Simulation summary

According to r2SCAN meta-GGA, scheelite-type CaMoO4 [I41/a] (+6.75% shear strain between [110] and [001]) has a strain energy per atom of 6.924 meV atom⁻¹ and a shearing stress of 2.486 GPa.

At the HSE06 hybrid DFT level, nickel monosilicide [Pmmn] (under +1.2% shear between [100] and [001]) shows a D(E) averaged from about 0.2 eV below to about 0.2 eV above EF of 0.186 states/eV per atom and a ⟨vF⟩ of 8.394 10⁵ m/s.